{"formula": "amorphous-phase InGaZnO4", "case": "defect-free, melt-quenched sample 2", "xc": "HSE06 ΔSCF on r²SCAN geometries", "remark": "such values missed their lab check; a learned potential made the glass", "shift in mean XPS binding energy difference (O 1s − In 3d), referenced to crystalline In2O3 [eV]": -0.02, "offset of the mean oxygen 1s minus gallium 2p binding-energy difference from the crystalline beta-Ga2O3 value [eV]": -0.46, "shift in mean XPS binding energy difference (O 1s − Zn 2p), referenced to crystalline ZnO [eV]": -0.49}